When Al3CdBi (P2_1/m) is calculated with DFT-PBEsol, the mean Al-site bond distance (CN = 12) is 3.097 Å.